Cr6TeO12 [#148] was studied in r2SCAN, where its atomic volume equals 11.8 Å^3/atom.
Within r2SCAN, ZrNbAl [#47] is found to have a ρ of 6.24 g/cm3, an energy relative to the most stable decomposition products of 40 meV/atom, a cohesive energy (E_coh) of 5.58 eV atom⁻¹ and a density of states at the Fermi level of 0.92 per eV per atom.
Within r2SCAN, Ca3Sb [#82] is found to have a formation energy from the elements of -0.72 eV atom⁻¹.
The (100) surface plane of LaCo4Al [#65] was studied in r2SCAN, where its E_surf equals 1.64 J m-2.
Pt3P7 [#14] was studied in r2SCAN+rVV10, where its ρ equals 8.52 g/cm3, its energy relative to the most stable decomposition products equals 39 meV/atom, its cohesive energy (E_coh) equals 5.00 eV atom⁻¹ and its density of states at the Fermi level equals 0.21 per eV per atom.
Sc(AsF6)F2 [#4] was studied in r2SCAN+rVV10, where its net magnetization equals 0.00 μ_B/atom.
Within r2SCAN, Ga2TaO5 [#164] is found to have a net magnetization of 0.00 μ_B/atom.
Within r2SCAN+rVV10, In2AlAsP2 [#4] is found to have a ρ of 4.46 g/cm3, an energy relative to the most stable decomposition products of 18 meV/atom and a cohesive energy (E_coh) of 3.66 eV atom⁻¹.
ordered Hg0.5Cd0.5Te [#160] was studied in r2SCAN+rVV10, where its bulk modulus B equals 43 GPa.
GeWO5 [#85] was studied in r2SCAN+rVV10, where its computed Eg equals 3.56 eV.
Within r2SCAN+rVV10, Ni3Bi2S2 [#1] is found to have a formation energy from the elements of -0.16 eV atom⁻¹.
In experiments on BiVO4 (C2/c), the bulk modulus is 150 GPa. Within r2SCAN, bismuth vanadate (BiVO4) [#20] is found to have a bulk modulus B of 38 GPa.
Within r2SCAN, Fe2AgGe [#147] (remark: the magnetic order is undecided) is found to have a largest site-resolved magnetic moment of 2.67 μ_B, a saturation magnetisation μ_0M_s of 0.99 T, an absolute DOS spin polarization at EF of 6 % and a ferromagnetic stabilization energy relative to the lowest competing magnetic order of 2 meV per magnetic atom.
TmPtScO5 [#2] was studied in r2SCAN, where its formation energy from the elements equals -2.71 eV atom⁻¹.
Within PBEsol, the (321) surface plane of Re3Co [#223] (no spin) is found to have an E_surf of 3.42 J m-2.
Within r2SCAN, MnGa2 [P4/mmm] is found to have a G-modulus of 46 GPa and a Young's modulus of 115 GPa.